Calculated properties

## reaction ScCp2Cl* → ScCp2* + Cl* on Al/Sc-terminated Al3Sc(111) precovered with 6.9 Cl per nm², in-plane cell area 2.03 nm²
rev-vdW-DF2 results
remark: the barrier may be too high, as the path starts above the reactants' lowest state
Sc-Cl distance in the transition state (breaking bond): 3.51 Å
magnitude of the transition state's imaginary frequency (rigid slab): 14 cm-1
net Bader charge on the adsorbate in the transition state: -0.26 e
zero-point correction to the forward barrier: -0.01 eV